First-principles data

Compound  Symmetry  Functional  Result
NbRhSb  F-43m  r2SCAN  mean Bader basin volume (Nb) 15.8 Å³; mean Bader basin volume (Rh) 19.8 Å³; mean Bader basin volume (Sb) 23.7 Å³
Ga3Al5  Fmmm  r2SCAN  shear modulus 19.0 GPa; Young's modulus 52.8 GPa; Poisson ratio 0.39; density 4.37 g/cm³; hydrostatic bulk modulus 78.2 GPa; universal anisotropy index 0.52
RhIr3  Pm-3m  r2SCAN  electrons per atom (filled shells, Rh 4d) 8.1; band centre from the Fermi level (filled shells, Rh 4d) -3.59 eV; electrons per atom (filled shells, Ir 5d) 7.8; band centre from the Fermi level (filled shells, Ir 5d) -3.85 eV
Pd4Au4In  I4/mmm  r2SCAN  nearest neighbours (Pd–In) 2.82 Å; nearest neighbours (Pd–Au) 2.83 Å